[r2SCAN+rVV10 on rev-vdW-DF2 geometries] bare Ir(111) surface, ordered monolayer of the sulfonic acid C12H26O3S (R-SO3H → RSO3* + ½ H2, R = dodecyl) (remark: this kind of calculation missed its lab check): SAM packing density with the lowest energy per adsorbate (3.93 vs 4.49 vs 5.24) = 4.49 molecules/nm²
[PBEsol] a-SiO₂ surface at a coverage of 4.1 OH/nm², band of the Si-O stretch of OH bonded to Si (mixed with the motion of the slab's own bonds; one mode per cell) at the reacting site after the step O-H* + O-Hf(NEtMe)3* → (O)2Hf(NEtMe)2* + HNEtMe (earlier: Hf(NEtMe)4 binds at O-H and loses NEtMe as HNEtMe), 1.5 nm² cell (remark: not checked against measurements; one small patch, and a learned potential made the glass; the product may have lower forms; less sure, as it couples to atoms that were held; rough, from few k-points): absolute IR intensity A per cell (E ∥ surface, both directions summed) = 490 km/mol
[B2GP-PLYP-D3(BJ)//ωB97X-D3(BJ)] gaseous Cr(CO)5(CNMe), name: pentacarbonyl(methyl isocyanide)chromium (remark: the double hybrid and the other functionals disagree): ionization energy without geometry relaxation = 8.49 eV
[r2SCAN] HfZrO₄ (Pc), La–C defect pair (La_Zr–C_O), an ordered alloy, in its lowest form at each charge (remark: not checked against measurements): relaxation volume ΔV_rel of the 0 charge state = 15.6 Å3
[PW6B95-D3(BJ)//ωB97X-D3(BJ)] prereaction complex for the ligand exchange GaHF₂(g) + AlH₃(g) → GaH₂F(g) + AlH₂F(g), singlet (remark: not checked against measurements): enthalpy change from the free reactants at 298 K = -85.8 kJ mol⁻¹
[DD-PBE0] interstitial F in amorphous Ga-Zn-O with an Ga/Zn atomic ratio of 1/2, at a site where it rests at charge -1 as a fluoride ion, with F bonded to Zn at 1.91 Å, Zn at 2.11 Å, Zn at 2.32 Å, Fermi level at the conduction band minimum, against ½F2 (remark: a learned potential made the glass; not checked against measurements; one site in one model): defect formation energy, q = -1 = -4.47 eV
[rev-vdW-DF2] *SiBrN(CH₃)₂ → *SiN(CH₃)₂ + *Br on Mo₅Si₃(110) (Si-terminated) (remark: this method missed its lab check): activation energy (E_a) relative to the adsorbed reactant state = 0.36 eV
[harmonic transition-state theory on rev-vdW-DF2] reaction Mo(CH2CHCH2)Cp(CO)2* → MoCp(CO)2* + CH2CHCH2* on Mo(110) precovered with 4.6 O per nm², 1.75 nm² cell (remark: this method missed its lab check on clean surfaces' barriers; any barrier to entering the layer is left out; may be too fast, as any rise to the separated fragments isn't counted): log10(s_r) at 300 °C, with s_r the reactive sticking coefficient without blocking by the layer = 0.0
[PBEsol ΔSCF on r2SCAN+rVV10 geometries] bare Rh(111), F atom (bonded to C; one of 6 alike) of intact adsorbed hexafluoroacetylacetone (enol), coverage 1.01 per nm² (remark: not checked against measurements): core-level F 1s binding-energy shift (relative to F bonded to C in gaseous Hhfac, a mean over 6 such atoms, after adding the adsorbate-free surface's work function) = -2.29 eV
[harmonic transition-state theory on rev-vdW-DF2] Si₂H₆* + Cl* → SiH₃SiH₂* + HCl* step on Si-terminated Mo₃Si(110) bearing a Cl precoverage of 8.9 atoms per nm², 1.35 nm² cell (remark: this method missed its lab check on clean surfaces' barriers; an adsorbed state may be short-lived; the layer rearranges into a higher form than its reference, and a lower one may exist; the barrier may be too high, as the path starts above the reactants' lowest state; the surface itself rearranges): log10 k_fwd (s⁻¹ per site, unit coverages) at 200 °C = -6.0, log10 k_fwd (s⁻¹ per site, unit coverages) at 300 °C = -3.1, log10 k_fwd (s⁻¹ per site, unit coverages) at 400 °C = -1.1
[r2SCAN on HSE06 geometries] β-Ga₂O₃, Li–Zn defect pair (Liᵢ–Zn_Ga), charge +2, spin 1, on the Ga site with 4 O at a mean 1.84 Å, about Cs symmetry, nucleus: Ga with 6 O at 1.92 to 2.06 Å, 2.02 Å from the atom with the most spin, mean of 2 alike: ⁶⁹Ga quadrupole coupling constant = 11.8 MHz, local spin population from Voronoi analysis = -0.006 electrons
[HSE06] α-quartz GeO₂ (P3₁21), N–Hf defect pair (N_O–Hf_Ge), in its lowest form at each charge (remark: the pair may not be bound; the supercell may bias an open shell's anisotropy; not checked against measurements): ΔE_f (q = 0) at a hydrostatic volume change ΔV/V_0 = -1.5% = 73 meV, ΔE_f (q = 0) at a hydrostatic volume change ΔV/V_0 = +1.5% = -75 meV, change in defect formation energy at -2% biaxial strain in the (001) plane for charge state 0 = 149 meV, change in defect formation energy at +2% biaxial strain in the (001) plane for charge state 0 = -158 meV, E_form(ε = -1%) − E_form(ε = 0), uniaxial σ ∥ [100], q = 0, lowest-energy orientation = -9 meV, E_form(ε = +1%) − E_form(ε = 0), uniaxial σ ∥ [100], q = 0, lowest-energy orientation = -55 meV
[B2GP-PLYP-D3(BJ)//ωB97X-D3(BJ)] the gas-phase dissociative ionization e⁻ + Cu(nacnac)(N2) → Cu(N2) + nacnac⁺ (rearranged) + 2 e⁻, nacnac: N,N'-dimethyl-2,4-pentanediiminato (remark: not checked against measurements; a ligand is only loosely held, with no true bond): minimum energy thermochemically required for the reaction at 0 K = 8.73 eV
[r2SCAN+rVV10 on rescaled r2SCAN geometries] RuO₂ (P4₂/mnm), He interstitial, most stable site, He next to 6 O and 2 Ru, He taken from He gas (remark: not checked against measurements; run without spin, though r2SCAN would give the crystal moments): heat of solution without zero-point correction = 2.11 eV, heat of solution with the ZPE correction calculated in r2SCAN = 2.22 eV
[rev-vdW-DF2] the reaction Rh(CO)* → Rh* + CO* on Si-terminated MnP-type RhSi(011) (axes b < a < c) precovered with 2.5 Cl per nm², 1.58 nm² cell (remark: this method missed its lab check on clean surfaces' barriers): activation energy (E_a) relative to the adsorbed reactant state = 1.42 eV, reverse activation barrier from the separately adsorbed products = 0.69 eV, coverage-induced shift of the transition-state energy from its clean-surface value, both relative to the gas phase = 0.11 eV
[HSE06 on r2SCAN geometries] amorphous In-Zn oxide (In:Zn = 5:1), In atom (bonded to 5 O; to 6 O without the defect; 2.51 Å from the defect) at an O vacancy holding two H (charge 0; as two H on metals; the missing O was bonded to 2 In and 1 Zn; nearest metals Zn at 2.0 Å, In at 2.2 Å, In at 2.5 Å, Zn at 2.7 Å and In at 3.5 Å) (remark: such values missed their lab check, which had only other elements; a learned potential made the glass; includes a lasting rearrangement of the glass): ¹¹⁵In quadrupole coupling C_Q (eQV_zz/h) = -279 MHz
[HSE06 on r2SCAN+rVV10 geometries] parallel-stacked bilayer GaS in the AbbA BccB configuration, at +4% biaxial strain, sites lettered from the bottom, anions in capitals (remark: not checked against measurements): change in average atomic-site electrostatic potential from the bottom layer to the top layer = 7.8 mV
[HSE06 on r2SCAN geometries] a-In-Ga-O (cation ratio In:Ga = 1:2), Ga atom (bonded to 5 O; 3.88 Å from the defect) at an O vacancy (charge +2; the missing O was bonded to 1 In and 2 Ga; nearest metals Ga at 1.7 Å, Ga at 2.0 Å, In at 2.5 Å, Ga at 3.0 Å and Ga at 3.0 Å) (remark: such values missed their lab check; a learned potential made the glass): ⁷¹Ga C_Q = -10.4 MHz
[LAK on r2SCAN geometries] amorphous indium gallium zinc oxide with an atomic ratio of In:Ga:Zn = 1:4:1, O atom (bonded to 3 Ga; 3.75 Å from the defect) at an O vacancy holding two H (charge +2; as one H on metal and a hydroxyl; the missing O was bonded to 2 Ga and 1 Zn; nearest metals Ga at 1.9 Å, Ga at 2.2 Å, Zn at 2.6 Å, Ga at 3.0 Å and Ga at 3.6 Å) (remark: such values missed their lab check; a learned potential made the glass): ¹⁷O QCC (C_Q) = 5.95 MHz
[PBEsol on r2SCAN geometries] initially bare W(110), then modified (added F: 4.7 per nm²), recoil ejection of F from the surface, kick along the outward normal to the F atom, which has 3 F-W bonds to the surface and lies 0.12 Å below the highest atom, 0.85 nm² cell at 0 K (remark: the same calculation in r2SCAN missed its lab check on differences between elements' cohesive energies): single-point removal energy of neutral F with no geometry optimization = 5.49 eV
[HSE06] diamond (C), Ga substitutional, charge +1, spin 1, about C3v symmetry (remark: probably depends on the cell's size): total spin population on the C atoms = 1.86 electrons, total spin population on the Ga atoms = 0.14 electrons
[r2SCAN] wurtzite GaN (P63mc), B on Ga's site next to Li on Ga's site, charge -1, C1 symmetry, local vibrational mode: the 4th highest of 9, in a phonon gap (remark: its lab check passed, but had no case like this): harmonic vibrational frequency = 481 cm-1, harmonic vibrational frequency with the defect's ¹¹B replaced by ¹⁰B = 483 cm-1
[r2SCAN] Al₇BN₈ (Cm), Pt-on-Al substitution, an ordered alloy, on the 4b site with 4 N neighbours at a mean 1.90 Å (remark: this charge state isn't settled): QTAIM charge of the Pt atom with the defect in the +3 charge state = 1.10 e
[B3LYP-D4/C-PCM] the aqueous cleavage of the Ge-O bond of GeH(SiH3)2-OH (a cluster model of SiGe) by HF2⁻, 3 further explicit waters, etchant at 1 mol/L, associative path (remark: this method missed its lab check): rise in G at 25 °C evaluated between the same two points as the ωB97M-V barrier = 47.0 kJ mol⁻¹
[ωB97X-D3(BJ)] the transition state of the gas-phase ligand exchange PtH(CH3)2Cp + SiH4 → PtH2(CH3)Cp + SiH3CH3, singlet path: breaking Pt–C bond length = 2.26 Å, Mayer bond index of the breaking Pt···C bond = 0.46, breaking Si–H bond length = 1.77 Å, Mayer bond index of the breaking Si···H bond = 0.51, incipient Pt–H bond distance = 1.75 Å, MBO(Pt···H) for the bond being formed = 0.41
[DLPNO-CCSD(T)/CBS//B3LYP-D4 plus ωB97M-V/SMD solvation] the aqueous cleavage of the B-N bond of B(NH2)2-NHB(NH2)2 (a cluster model of boron nitride) by F⁻, 3 further explicit waters, etchant at 1 mol/L, associative path (remark: this method missed its lab check): Gibbs energy of activation at 25 °C taken as the largest increase from the reactants or any preceding minimum = 125.5 kJ mol⁻¹, log10 of the pseudo-first-order Eyring rate constant per bond in s⁻¹ at 25 °C and 1 mol/L etchant = -9.2
[harmonic transition-state theory on optB88-vdW//rev-vdW-DF2] the reaction Ru(chd)(CO)3* → Ru(CO)3* + chd* on Ru(10-15) precovered with 5.9 O per nm², 1.69 nm² cell, chd: 1,3-cyclohexadiene (remark: the same calculation in rev-vdW-DF2 missed its lab check on clean surfaces' barriers; a ligand is bound by another atom than usual; the layer rearranges into a higher form than its reference, and a lower one may exist; an adsorbed state may be short-lived; the barrier may be far too high, as the path may not begin at the reactant's lowest pose; the search may have missed a lower arrangement of the layer; DFT didn't follow the whole path; may be too fast, as any rise to the separated fragments isn't counted): base-10 logarithm of the forward reaction rate constant in s⁻¹ at 200 °C = -1.1, base-10 logarithm of the forward reaction rate constant in s⁻¹ at 300 °C = 1.6, base-10 logarithm of the forward reaction rate constant in s⁻¹ at 400 °C = 3.6
[rev-vdW-DF2] β-Si₃N₄(0001) with NH₂ and NH coverages of 6.0 and 6.0 nm⁻², band of the rock of NH2 bonded to Si (4 modes per cell) at the reacting site after the step Mo(CO)6 → Mo(CO)5* + CO, 1.5 nm² cell (remark: not checked against measurements; the product may have lower forms): out-of-plane IR intensity per cell = 36 km/mol
[r2SCAN] Ge (Fd3̄m), ordered O-for-Ge substitution (1 per 16 Ge sites), neutral Ge15O cell of symmetry Imm2, in tension along [111], other stresses relaxed (remark: the cell distorts with no load, and only one orientation of that was followed): transverse strain perpendicular to the loading direction and to [011̄] at 15% tensile strain = -1.4 %, transverse strain perpendicular to the loading direction and to [011̄] at 17.5% tensile strain = -1.5 %, transverse strain perpendicular to the loading direction and to [011̄] at 20% tensile strain = -1.7 %, transverse strain perpendicular to the loading direction and to [011̄] at 22.5% tensile strain = -1.7 %
[RPBE//rev-vdW-DF2] reaction Sc(N(CH3)2)3* → Sc(CH3NCH2)(N(CH3)2)2* + H* on Al/Sc-terminated Al3Sc(111) precovered with 3.4 N(CH3)2 per nm², 2.03 nm² cell (remark: the layer rearranges into a higher form than its reference, and a lower one may exist; an adsorbed state may be short-lived; the surface itself rearranges; the reactant is unbound in this method, so this means little): activation energy (E_a) relative to the adsorbed reactant state = 0.82 eV
[HSE06] oxygen interstitial close to the amorphous HfO₂/amorphous Al₂O₃ interface, 1.7 Å into the amorphous Al2O3 from interface 1, bonded to 2 Al + 1 Hf at charge +2, bonded to 3 Al at charge -2 (remark: one site in one model; includes a wider rearrangement of the stack; its depth differs with its charge; this method missed its lab check): 0/-2 CTL referenced to the VBM of amorphous HfO₂ = 2.09 eV, (0/-2) charge transition level below the CBM of amorphous HfO₂ = 3.46 eV, 0/-2 CTL referenced to the VBM of amorphous Al₂O₃ = 2.18 eV, (0/-2) charge transition level below the CBM of amorphous Al₂O₃ = 3.26 eV
[HISS] interstitial H near the interface of Al2O3 on In-terminated InP(001), 6.1 Å into the InP from interface 2, the lower cation-terminated (001) face of InP against Al2O3, bonded to 1 P at charge +1, bonded to 1 In at charge -1 (remark: one site in one model; one charge is only metastable; the same calculation in HSE06 missed its lab check): E_t − E_v (+1/0), InP = 1.79 eV